Within r2SCAN, the La–C complex (La_{Hf}–C_{O}) in hafnium zirconate (Pc) (alloy with ordered site occupancies, energetically preferred defect structure taken separately for each charge) (remark: not checked against measurements) is found to have a lowest eigenvalue of the elastic dipole tensor in charge state +1, with the Fermi level at the VBM (positive for lattice expansion) of 11.3 eV, an intermediate principal value of the force dipole tensor (elastic dipole, positive for dilation of the crystal) in the +1 charge state, EF at the valence band top of 19.3 eV and a largest elastic dipole eigenvalue at charge +1, Fermi energy at the valence-band maximum (positive if the lattice expands) of 36.6 eV.

Within HSE06, the Cl–C complex (Cl_{O}–C_{O}) in monoclinic zirconium(IV) oxide (P2₁/c) (most stable configuration of each charge state) (remark: not checked against measurements) is found to have a lowest eigenvalue of the elastic dipole tensor in charge state +3, with the Fermi level at the VBM (positive for lattice expansion) of -0.7 eV, an intermediate principal value of the force dipole tensor (elastic dipole, positive for dilation of the crystal) in the +3 charge state, EF at the valence band top of 15.6 eV and a largest elastic dipole eigenvalue at charge +3, Fermi energy at the valence-band maximum (positive if the lattice expands) of 21.0 eV.

The N–Ti complex (Nᵢ–Ti_{Si}) in 4H-carborundum (most stable configuration of each charge state) was studied in r2SCAN (remark: not checked against measurements), where its lowest eigenvalue of the elastic dipole tensor in charge state -1, with the Fermi level at the VBM (positive for lattice expansion) equals 11.4 eV, its intermediate principal value of the force dipole tensor (elastic dipole, positive for dilation of the crystal) in the -1 charge state, EF at the valence band top equals 18.4 eV and its largest elastic dipole eigenvalue at charge -1, Fermi energy at the valence-band maximum (positive if the lattice expands) equals 41.7 eV.

Ca on La's site next to F on O's site in rhombohedral LaAlO3 (R-3c) (in its lowest form at each charge) was studied in HSE06 (remark: rough, as the host's stress is far from linear; depends on the cell's size; not checked against measurements), where its P_min (q = 0), lowest principal value of the elastic dipole tensor Pij (P > 0 for expansion) equals -10.8 eV, its intermediate eigenvalue of the elastic dipole tensor in charge state 0 (positive for lattice expansion) equals -7.9 eV and its elastic dipole tensor, max. principal value (q = 0, > 0 for expansion) equals 14.1 eV.

Within r2SCAN, the In interstitial in cubic yttrium sesquioxide (in the most stable geometry along its diffusion pathway) (remark: not checked against measurements) is found to have a lowest eigenvalue of the elastic dipole tensor in charge state +1, with the Fermi level at the VBM (positive for lattice expansion) of 14.3 eV, an intermediate principal value of the force dipole tensor (elastic dipole, positive for dilation of the crystal) in the +1 charge state, EF at the valence band top of 14.3 eV and a largest elastic dipole eigenvalue at charge +1, Fermi energy at the valence-band maximum (positive if the lattice expands) of 24.5 eV.

Within PBEsol, a Sn-vacancy complex (V_{Ni}–Sn_{Ni}) in nickel (Fm3̄m) (in the most stable geometry along its diffusion pathway) (remark: the same calculation in RPBE missed its lab check) is found to have a lowest principal value of the force dipole tensor (positive when it dilates the crystal) of 3.4 eV, a median of the three elastic dipole tensor eigenvalues (positive when the crystal tends to expand) of 7.0 eV and a maximum eigenvalue of the elastic dipole tensor Pij (positive = expansive) of 8.1 eV.

Within HSE06, Au at the Zn position in zinc-blende ZnSe (most stable configuration of each charge state) (remark: not checked against measurements) is found to have a P_min (q = 0), lowest principal value of the elastic dipole tensor Pij (P > 0 for expansion) of -0.6 eV, an intermediate eigenvalue of the elastic dipole tensor in charge state 0 (positive for lattice expansion) of 3.4 eV and an elastic dipole tensor, max. principal value (q = 0, > 0 for expansion) of 3.4 eV.

Within DD-r²SCAN, the S–Fe complex (S_{N}–Fe_{Ga}) in wurtzite gallium mononitride (P6₃mc) (most stable configuration of each charge state) (remark: not checked against measurements) is found to have a P_min (q = 0), lowest principal value of the elastic dipole tensor Pij (P > 0 for expansion) of 16.4 eV, an intermediate eigenvalue of the elastic dipole tensor in charge state 0 (positive for lattice expansion) of 18.3 eV and an elastic dipole tensor, max. principal value (q = 0, > 0 for expansion) of 19.6 eV.

Within PBEsol, the vacancy–Cl complex (V_{O}–Cl_{O}) in zirconium(IV) silicate (I4₁/amd) (in the most stable geometry along its diffusion pathway) (remark: not checked against measurements) is found to have a lowest eigenvalue of the elastic dipole tensor in charge state +1, with the Fermi level at the VBM (positive for lattice expansion) of -2.9 eV, an intermediate principal value of the force dipole tensor (elastic dipole, positive for dilation of the crystal) in the +1 charge state, EF at the valence band top of 4.2 eV and a largest elastic dipole eigenvalue at charge +1, Fermi energy at the valence-band maximum (positive if the lattice expands) of 19.5 eV.

The Ca–C complex (Ca_{Al}–C_{O}) in alpha-aluminum(III) oxide (R3̄c) (most stable configuration of each charge state) was studied in HSE06 (remark: the pair may not be bound; the supercell may bias an open shell's anisotropy; not checked against measurements), where its lowest eigenvalue of the elastic dipole tensor in charge state -2, with the Fermi level at the VBM (positive for lattice expansion) equals 16.4 eV, its intermediate principal value of the force dipole tensor (elastic dipole, positive for dilation of the crystal) in the -2 charge state, EF at the valence band top equals 40.9 eV and its largest elastic dipole eigenvalue at charge -2, Fermi energy at the valence-band maximum (positive if the lattice expands) equals 43.6 eV.

Within DD-r²SCAN, the Si–N complex (Si_{Ge}–N_{Ge}) in diamond-cubic germanium (most stable configuration of each charge state) is found to have a lowest eigenvalue of the elastic dipole tensor in charge state +1, with the Fermi level at the VBM (positive for lattice expansion) of -14.0 eV, an intermediate principal value of the force dipole tensor (elastic dipole, positive for dilation of the crystal) in the +1 charge state, EF at the valence band top of -12.2 eV and a largest elastic dipole eigenvalue at charge +1, Fermi energy at the valence-band maximum (positive if the lattice expands) of -12.2 eV.

Within r2SCAN, the B interstitial in zinc-blende aluminium arsenide (in the most stable geometry along its diffusion pathway) (remark: a rival form or path lies close; not checked against measurements) is found to have a lowest eigenvalue of the elastic dipole tensor in charge state -1, with the Fermi level at the VBM (positive for lattice expansion) of 6.1 eV, an intermediate principal value of the force dipole tensor (elastic dipole, positive for dilation of the crystal) in the -1 charge state, EF at the valence band top of 7.7 eV and a largest elastic dipole eigenvalue at charge -1, Fermi energy at the valence-band maximum (positive if the lattice expands) of 10.3 eV.